formula & symmetry & case & theory & remark & result & experimental value \\
\hline
Ga1 In2 Mg3 Sr3 & No. 189 & - & r2SCAN+SOC & doubtful & electronic DOS in a window of about ±0.2 eV centered on the Fermi energy 0.579 states/eV per atom & - \\
Pt7Ni & Fm-3m & -2% uniaxial strain along [111] & DFT (r2SCAN) & - & electronic DOS in a window of about ±0.2 eV centered on the Fermi energy 1.409 states/eV per atom; DOS spin polarization near E_F -31.26 %; maximum local spin moment 1.112 μ_B & - \\
Co & Pm-3n & - & r2SCAN-L & - & electronic DOS in a window of about ±0.2 eV centered on the Fermi energy 1.164 states/eV per atom; DOS spin polarization near E_F -79.03 %; maximum local spin moment 1.763 μ_B & Co (phase not stated): ordered moment = 1.71 μB (for Co, net of 3d and 4s parts, neutron diffraction) \\
Al3 Co1 Cu1 & No. 107 & at the lattice parameters of RuCuAl3 & DFT (PBEsol) & - & electronic DOS in a window of about ±0.2 eV centered on the Fermi energy 0.540 states/eV per atom; DOS spin polarization near E_F -26.02 %; maximum local spin moment 0.201 μ_B & - \\
Ca1 Co1 Ni1 Sn2 & No. 119 & - & DFT (r2SCAN) & - & electronic DOS in a window of about ±0.2 eV centered on the Fermi energy 0.500 states/eV per atom; DOS spin polarization near E_F 3.42 %; G_H 24.81 GPa; aggregate Young's modulus Y (VRH) 66.99 GPa; single-crystal elastic constant C11 124.7 GPa; single-crystal elastic constant C12 33.82 GPa & - \\
As1 O1 Si1 V1 & No. 51 & at the lattice parameters of CrAsSiO & SOGGA11 & - & electronic DOS in a window of about ±0.2 eV centered on the Fermi energy 0.645 states/eV per atom; DOS spin polarization near E_F 46.13 %; maximum local spin moment 1.254 μ_B & - \\
Ag4Sn & R-3m & - & DFT-LDA & - & electronic DOS in a window of about ±0.2 eV centered on the Fermi energy 0.258 states/eV per atom & - \\
Ga4 Hf1 Ti2 & No. 71 & under 16 GPa pressure & vdW-DF & - & electronic DOS in a window of about ±0.2 eV centered on the Fermi energy 0.414 states/eV per atom & - \\
Ta3WFe2 & P4/mmm & - & DFT (r2SCAN) & - & electronic DOS in a window of about ±0.2 eV centered on the Fermi energy 0.671 states/eV per atom; DOS spin polarization near E_F 20.00 %; maximum local spin moment 1.678 μ_B & - \\
Co1 La1 Zn3 & No. 221 & - & WC & - & electronic DOS in a window of about ±0.2 eV centered on the Fermi energy 0.777 states/eV per atom; DOS spin polarization near E_F 3.11 %; maximum local spin moment 0.172 μ_B & - \\
Ta2RuGe2 & P4/mbm & on the lattice of Hf2RuGe2 & DFT (r2SCAN) & - & electronic DOS in a window of about ±0.2 eV centered on the Fermi energy 0.359 states/eV per atom; G_H 78.38 GPa; aggregate Young's modulus Y (VRH) 199.8 GPa; single-crystal elastic constant C11 256.9 GPa; single-crystal elastic constant C12 83.43 GPa; single-crystal elastic constant C13 110.3 GPa & - \\
Ag1 Bi3 Pt4 Sr2 & No. 115 & - & N12 & - & electronic DOS in a window of about ±0.2 eV centered on the Fermi energy 0.478 states/eV per atom & - \\
Mg5RhZn & P4/mmm & - & DFT-LDA & - & electronic DOS in a window of about ±0.2 eV centered on the Fermi energy 0.414 states/eV per atom & - \\
Cu1 Pd1 Sn6 & No. 148 & at the lattice parameters of PdAuSn6 & r2SCAN+rVV10 & doubtful & electronic DOS in a window of about ±0.2 eV centered on the Fermi energy 0.413 states/eV per atom & - \\
Au3 Cu2 & No. 164 & +3.6% [11-20] uniaxial strain & DFT (PBEsol) & - & electronic DOS in a window of about ±0.2 eV centered on the Fermi energy 0.308 states/eV per atom; tension-positive uniaxial stress 0.489 GPa & - \\
MoAu2 & Immm & - & r2SCAN-L & - & electronic DOS in a window of about ±0.2 eV centered on the Fermi energy 1.271 states/eV per atom; mean Fermi speed 2.626 10⁵ m/s & - \\
Pu1 Rh3 & No. 221 & under biaxial strain of +3.6% in the (111) plane, other dimensions fixed & DFT-LDA & - & electronic DOS in a window of about ±0.2 eV centered on the Fermi energy 4.849 states/eV per atom; mean Fermi speed 0.844 10⁵ m/s & - \\
Ga1 Hg1 Se2 & No. 140 & - & GAM & - & electronic DOS in a window of about ±0.2 eV centered on the Fermi energy 0.575 states/eV per atom & - \\
Hf1 Mn2 P2 & No. 139 & - & DFT (PBEsol) & - & electronic DOS in a window of about ±0.2 eV centered on the Fermi energy 0.712 states/eV per atom & - \\
Ga2 In1 N2 Sb1 & No. 156 & - & hybrid DFT (HSE06) & - & electronic DOS in a window of about ±0.2 eV centered on the Fermi energy 0.136 states/eV per atom & - \\
Cu2 Nb1 Ti3 & No. 123 & - & vdW-DF-C09 & - & electronic DOS in a window of about ±0.2 eV centered on the Fermi energy 1.434 states/eV per atom & - \\
Al6 Cu3 Pt1 & No. 156 & - & revTPSS & - & electronic DOS in a window of about ±0.2 eV centered on the Fermi energy 0.284 states/eV per atom & - \\
N3 Ti2 Zr1 & No. 139 & -1.5% [110] uniaxial strain & DFT (r2SCAN) & - & electronic DOS in a window of about ±0.2 eV centered on the Fermi energy 0.375 states/eV per atom; E(ε) − E(0) 3.862 meV atom⁻¹; tension-positive uniaxial stress -8.133 GPa & - \\
B1 Ca1 Pb2 Ru2 & No. 123 & at the lattice parameters of CaRu2BGe2 & BLYP & - & electronic DOS in a window of about ±0.2 eV centered on the Fermi energy 0.395 states/eV per atom & - \\